Q: What does DFT-r2SCAN give for RuO2 [#205]?
A: The flat-surface solar absorptance is 49 % and the visible light transmission (VLT) at 200 nm film thickness is 0.0 %.

Q: What does DFT-r2SCAN give for Sc2Hf2N2S3 [#166] (wavelength: 633, thickness: 10)?
A: The b* component in CIE L*a*b* color space is 25, the CIELAB chroma is 25, the flat-surface solar absorptance is 60 %, the visible light transmission (VLT) at 10 nm film thickness is 65 %, the bandwidth of hyperbolic dispersion is 0.92 eV and the ΔR between polarizations at 633 nm is 32 points.